DFT results

formula & case & theory & remark & common logarithm of the uptake rate on H-terminated SiGe normalized to that on SiO$_{2}$ (lower limit, 400 °C) & common logarithm of the uptake rate on H-terminated SiGe normalized to that on SiO$_{2}$ (lower limit, 500 °C) & common logarithm of the uptake rate on H-terminated SiGe normalized to that on SiO$_{2}$ (lower limit, 600 °C) & upper limit of log10 uptake-rate selectivity for H-terminated SiGe over SiO$_{2}$ at 400 °C & upper limit of log10 uptake-rate selectivity for H-terminated SiGe over SiO$_{2}$ at 500 °C & upper limit of log10 uptake-rate selectivity for H-terminated SiGe over SiO$_{2}$ at 600 °C \\
\hline
Si0.5Ge0.5(100)-(2×1), with one H on each dimer atom versus amorphous SiO2 with 4.1 OH per nm² & initial uptake of SiHCl3 with no inhibitor, precursor at 10 Pa & transition-state theory on HSE06-D3(BJ)//r2SCAN+rVV10 (no better than guessing on published processes) & r2SCAN+rVV10 missed its lab check on sticking probabilities; first steps on ideal surfaces, not a film's selectivity; one patch of a glass that a learned potential made; the limits are for a further step that takes 1 s or no time; the slab has a lower form; this approach missed its lab check on selectivity; uptake on H-terminated SiGe may be too high & -6.3 & -5.2 & -4.4 & -4.1 & -3.3 & -2.6 \\